First-principles data

When a N_{O} center in monoclinic HfO₂ (3-fold Hf-coordinated O site, mean distance 2.08 Å, total magnetic moment 1 μB for q = +4 and 0 μB for q = +3, metastable configuration for q = +4) is calculated with r2SCAN (remark: it has rearranged away from the named sites; one charge is never the lowest (negative U)), the configuration coordinate displacement ΔQ for the +4/+3 transition is 2.71 amu^½ Å and the maximum ionic displacement between the +4 and +3 charge states is 0.16 Å. We ran HSE06 on the V_{Si}-Liᵢ complex in diamond cubic Si (Fd3̄m) (spin state with total moment 2 μB for defect charge -1 and 1 μB for defect charge -2) (remark: the spin is unsure) and found that its configuration coordinate displacement ΔQ for the -1/-2 transition is 1.74 amu^½ Å and its maximum ionic displacement between the -1 and -2 charge states is 0.22 Å. When a V_{Si} center in alpha-quartz SiO₂ (P3₂21) (spin state with total moment 0 μB for defect charge -2 and 1 μB for defect charge -3) is calculated with HSE06 (remark: an unsure charge correction), the configuration coordinate displacement ΔQ for the -2/-3 transition is 7.73 amu^½ Å and the maximum ionic displacement between the -2 and -3 charge states is 1.14 Å. When the P_{Si}-Hᵢ complex in β-Si₃N₄ (spin state with total moment 0 μB for defect charge 0 and 1 μB for defect charge -1) is calculated with r2SCAN (remark: it has rearranged away from the named sites; one charge is never the lowest (negative U)), the configuration coordinate displacement ΔQ for the 0/-1 transition is 3.01 amu^½ Å and the maximum ionic displacement between the 0 and -1 charge states is 0.44 Å. We ran r2SCAN on the V_{C}-V_{C} complex in 4H-SiC (both defects at cubic (k) sites of the C sublattice, net magnetic moment 1 μB when the charge is +1 and 0 μB when it is 0) and found that its configuration coordinate displacement ΔQ for the +1/0 transition is 1.24 amu^½ Å and its maximum ionic displacement between the +1 and 0 charge states is 0.18 Å.